Computed values

Calculations on the etch step (*O)SiF2(CH3) + HF(g) + H2O(g) → *OH + H2O(g) + SiF3(CH3)(g) (HF breaking the last Si-O back bond, with H2O as the proton's relay) on α-cristobalite SiO2(101) with 4.9 single silanols per nm² (1.63 nm² cell) with HSE06-D3(BJ)//r2SCAN+rVV10 (remark: not checked against measurements) yield a co-adsorption energy of both molecules before reaction (negative if bound) of -1.37 eV, a reaction energy (from the separated reactants to the separated products) of 0.06 eV, a reaction energy (from the separated reactants to the adsorbed products, before desorption) of -0.97 eV and a desorption energy of both gaseous products of 1.03 eV.